## ZrNiGe (Pnma), (100) surface, 9.8 Å film
HSE06 results
remark: doubtful: it includes the strain energy of another functional's geometry
surface energy: 2.4 J/m²

## Cu5P2 (Ibam), (110) surface, 10.2 Å film
HSE06 results
remark: doubtful: it includes the strain energy of another functional's geometry
surface energy: 1.0 J/m²

## cubic Rh2NiGe (#225), (110) face, d_slab = 6.2 Å
r²SCAN results
surface energy: 1.6 J/m²

## trigonal Sc3As2S (#164), (10-10) face, d_slab = 13.1 Å
r²SCAN results
surface energy: 1.9 J/m²

## tetragonal RbK2PtO4 (#119), (100) face, d_slab = 15.8 Å
r2SCAN+D3(BJ)-ATM results
remark: doubtful: it includes the strain energy of another functional's geometry
surface energy: 0.7 J/m²

## triclinic copper(II) niobate (#2), (100) face, d_slab = 10.9 Å
PBEsol results
remark: not the ground state
surface energy: 0.7 J/m²

## monoclinic SrZnSn2 (#11), (110) face, d_slab = 9.8 Å
HISS results
remark: doubtful: it includes the strain energy of another functional's geometry
surface energy: 0.6 J/m²

## Co (Fm-3m), (111) surface, 10.0 Å film
LDA results
remark: doubtful: it includes the strain energy of another functional's geometry
surface energy: 2.7 J/m²
experiment: Co (Fm-3m): mean surface energy = 1.95 J/m² (solid at melting point)

## trigonal Sn2NiF6 (#147), (10-10) face, d_slab = 10.1 Å
PBEsol+U results
remark: doubtful: it includes the strain energy of another functional's geometry
surface energy: 0.4 J/m²

## trigonal Pd2AuAgSn4 (#164), (10-10) face, d_slab = 10.8 Å
HSE06 results
remark: doubtful: it includes the strain energy of another functional's geometry
surface energy: 0.8 J/m²

## monoclinic Na5GaGe2 (#11), (100) face, d_slab = 11.1 Å
WC results
remark: doubtful: it includes the strain energy of another functional's geometry
surface energy: 0.4 J/m²

## orthorhombic LaZn4 (#63), (110) face, d_slab = 5.3 Å
PBEsol results
surface energy: 1.0 J/m²

## Pd2AgSn8 (C2/m), (100) surface, 8.2 Å film
r²SCAN results
surface energy: 0.6 J/m²

## orthorhombic BaZn2 (#74), (110) face, d_slab = 4.2 Å
AM05 results
remark: doubtful: it includes the strain energy of another functional's geometry
surface energy: 1.0 J/m²

## Mg2PtAg3O6 (C2/m), (100) surface, 7.6 Å film
mBEEF results
remark: doubtful: it includes the strain energy of another functional's geometry
surface energy: 0.9 J/m²

## rhombohedral Li2YO6I (#148), (11-20) face, d_slab = 10.3 Å
SevenNet-l3i5 (machine-learned potential) results
surface energy: 1.2 J/m²